Calculated properties

| formula | space group | theory | remark | result | experiment |
|---|---|---|---|---|---|
| AgZn<sub>8</sub>Ga<sub>6</sub> | R-3 | r²SCAN | - | spectral reflectance R(λ) at 450 nm 85 %; spectral reflectance R(λ) at 550 nm 84 %; spectral reflectance R(λ) at 633 nm 84 %; spectral reflectance R(λ) at 650 nm 84 % | - |
| C<sub>13</sub>H<sub>12</sub>CrO<sub>5</sub> | P-1 | r2SCAN+rVV10 | - | electron effective mass m* 8.50 m_0 | - |
| LiCuNpO<sub>4</sub> | Imma | r²SCAN | - | magnetization M 0.14 Bohr magnetons per atom | - |
| alpha-Sr<sub>2</sub>Cu(BO<sub>3</sub>)<sub>2</sub> | - | r2SCAN shifted to the HSE06 gap | - | zero-frequency electronic refractive index 1.73; electronic part of the relative permittivity (ε<sub>el</sub>) 2.99; real part of the complex refractive index at 589 nm 1.75; optical anisotropy Δn in the long-wavelength limit 0.073; birefringence value (Δn) at λ = 589 nm 0.083; V-number 43 | - |
| KNa<sub>2</sub>ZnF<sub>6</sub> | P2<sub>1</sub>/c | r²SCAN | - | Drude plasma energy ħΩ_p 0.24 eV; square root of the mean-square Fermi velocity 0.33 ×10⁵ m/s; electrical resistivity times electron MFP 302 ×10⁻¹⁶ Ω m²; lowest free-carrier plasma energy 0.21 eV; largest intraband plasma frequency 0.27 eV; resistivity–mean free path product along the best axis 270 ×10⁻¹⁶ Ω m² | - |
| TiIrGa<sub>2</sub> | Cmcm | r²SCAN | - | titanium electric field gradient (V<sub>zz</sub>) -4.15 ×10²¹ V/m²; titanium electric field gradient (EFG) asymmetry parameter 0.62; Ti NQCC (absolute value) 24.8 MHz; max. NQR freq. (Ti) 5.10 MHz; gallium electric field gradient (V<sub>zz</sub>) 3.57 ×10²¹ V/m²; gallium electric field gradient (EFG) asymmetry parameter 0.28 | - |
| Ra<sub>3</sub>Hf<sub>2</sub>O<sub>7</sub> | I4/mmm | r²SCAN | - | average Bader volume per Ra atom 26.4 Å3; average Bader volume per Hf atom 9.9 Å3; average Bader volume per O atom 14.3 Å3 | - |
| ZrCo2Si2 | I4/mmm | r²SCAN | - | imaginary dielectric function ε<sub>2</sub> (interband only) at 3 eV 11; imaginary dielectric function ε<sub>2</sub> (interband only) at 5 eV 8.7 | - |
| Li<sub>2</sub>YTl | Fm-3m | r²SCAN | - | heat of formation -0.32 eV atom⁻¹ | - |
| NaSnSbBr<sub>6</sub> | P4<sub>2</sub>nm | r2SCAN+rVV10 | - | atomic volume 33.5 Å^3/atom | - |
| KLaMo<sub>2</sub>O<sub>8</sub> | P-3m1 | r²SCAN | - | heat of formation -2.58 eV atom⁻¹ | - |
| In4Ga5Sn | P4/nmm | r²SCAN | - | spectral reflectance R(λ) at 450 nm 81 %; spectral reflectance R(λ) at 550 nm 82 %; spectral reflectance R(λ) at 633 nm 83 %; spectral reflectance R(λ) at 650 nm 83 % | - |
| Fr<sub>3</sub>(B<sub>12</sub>H<sub>12</sub>)Br | R-3m | r²SCAN | - | splitting of the top two valence bands 0.00 eV | - |
| NaOs<sub>2</sub>F<sub>11</sub> | I4/mcm | r²SCAN | - | atomic volume 15.1 Å^3/atom | - |
| Pd<sub>2</sub>ZnAl<sub>6</sub> | C2/m | r²SCAN | - | Zn NQCC (absolute value) 4.93 MHz; max. NQR freq. (Zn) 1.36 MHz | - |
| Rh4Sn3Bi | Pm | r²SCAN | - | imaginary dielectric function ε<sub>2</sub> (interband only) at 3 eV 13; imaginary dielectric function ε<sub>2</sub> (interband only) at 5 eV 10 | - |
| CaNi2As2 | I4/mmm | r²SCAN | metallic, and in good metals electrons carry most of the heat | κ<sub>el</sub> at 300 K from the Wiedemann–Franz relation 29 W m-1 K-1; B/G 2.06; longitudinal speed of sound 4.97 km/s; shear sound velocity 2.70 km/s; v<sub>m</sub> 3.01 km/s; Debye temperature (Θ<sub>D</sub>) 353 K; minimum lattice thermal conductivity κ<sub>min</sub> 0.90 W m-1 K-1 | - |
| Zn<sub>2</sub>Ga<sub>6</sub>Sn | P4/mmm | r²SCAN | - | 5s orbital population per Sn atom (occupied states) 1.8; normalized first moment of the occupied Sn 5s projected density of states about E<sub>F</sub> -6.64 eV; 5p orbital population per Sn atom (occupied states) 2.7; normalized first moment of the occupied Sn 5p projected density of states about E<sub>F</sub> -3.05 eV | - |
| PdPt<sub>3</sub>Si<sub>4</sub> | Pm | r²SCAN | - | single-crystal elastic constant C46 7.4 GPa | - |
| mercury telluride | Pnma | r2SCAN+rVV10 | - | m<sub>h</sub>* (∥ b) 0.073 m_0; c-axis hole mass m<sub>h</sub>,c 0.51 m_0; hole effective mass along [100] 2.4 m_0 | HgTe (F-43m): hole mass = 0.5 m_e (density-of-states); HgTe (zincblende, F-43m): hole mass = 0.4 m_e (300 K) |
| MnPd<sub>2</sub>Pt<sub>9</sub> | P4/mmm | r²SCAN | - | Mn-projected spin moment magnitude from a calculation with spin-orbit coupling 4.06 μB; net spin magnetic moment including spin–orbit interaction 4.79 μB per formula unit | - |
| Rb<sub>4</sub>Mo<sub>5</sub>O<sub>15</sub>(SeO<sub>3</sub>)<sub>2</sub>·2H<sub>2</sub>O | C2 | r²SCAN | - | mean Bader effective charge Q<sub>B</sub> of Rb 0.91 e; mean Bader effective charge Q<sub>B</sub> of Mo 2.78 e; mean Bader effective charge Q<sub>B</sub> of H 0.61 e; mean Bader effective charge Q<sub>B</sub> of Se 2.10 e; mean Bader effective charge Q<sub>B</sub> of O -1.05 e | - |
| IrZnGe | P4/nmm | r²SCAN | - | imaginary dielectric function ε<sub>2</sub> (interband only) at 3 eV 15; imaginary dielectric function ε<sub>2</sub> (interband only) at 5 eV 12 | - |
| Co<sub>3</sub>MnO<sub>8</sub> | P6<sub>3</sub>mc | r2SCAN+U | - | atomic volume 9.5 Å^3/atom | - |